First-principles data

According to harmonic transition-state theory on rev-vdW-DF2, the reaction RuF5* → RuF4* + F* on Ru(0001) (remark: this method missed its lab check on barriers) has a log10 k_f(200 °C) in s⁻¹ of 10.3, a log10 k_f(300 °C) in s⁻¹ of 10.8, a log10 k_f(400 °C) in s⁻¹ of 11.2, a log10 of the reverse rate coefficient in s⁻¹ per surface site at 300 °C, for unit coverages of the reacting species of 6.7 and a log10 of the fraction of gas-phase collisions with the surface that lead to reaction at 300 °C of 0.0. According to harmonic transition-state theory on rev-vdW-DF2, CCF* → CF* + C* on Ir(111) (remark: this method missed its lab check on barriers; the saddle has no imaginary mode on a rigid slab; DFT didn't follow the whole path) has a log10 k_f(200 °C) in s⁻¹ of 7.7, a log10 k_f(300 °C) in s⁻¹ of 8.6, a log10 k_f(400 °C) in s⁻¹ of 9.2 and a log10 of the reverse rate coefficient in s⁻¹ per surface site at 300 °C, for unit coverages of the reacting species of -0.4. At the harmonic transition-state theory on r²SCAN+rVV10//rev-vdW-DF2 level, the reaction MoF5* + BH2* → MoF4* + BH2F* on Mo(110) precovered with 23.2 B per nm² (1.12 nm² cell) (remark: the same calculation in rev-vdW-DF2 missed its lab check on clean surfaces' barriers; a ligand has nearly left the adsorbed molecule; an adsorbed state may be short-lived; the barrier may be too low, as DFT didn't follow the whole path; only an estimate, as no saddle converged; further bonds break past the saddle) shows a log10 of the forward rate constant in s⁻¹ at 200 °C, per site at unit coverages of 4.5, a log10 of the forward rate constant in s⁻¹ at 300 °C, per site at unit coverages of 5.8 and a log10 of the forward rate constant in s⁻¹ at 400 °C, per site at unit coverages of 6.7. At the harmonic transition-state theory on rev-vdW-DF2 level, the reaction Ti(CH2)* → Ti* + CH2* on Al-terminated γ-TiAl(110) (remark: this method missed its lab check on barriers; the saddle has no imaginary mode on a rigid slab; the barrier may be too low, as DFT didn't follow the whole path) shows a log10 k_f(200 °C) in s⁻¹ of 2.7, a log10 k_f(300 °C) in s⁻¹ of 4.5, a log10 k_f(400 °C) in s⁻¹ of 5.8 and a log10 of the reverse rate coefficient in s⁻¹ per surface site at 300 °C, for unit coverages of the reacting species of 7.1.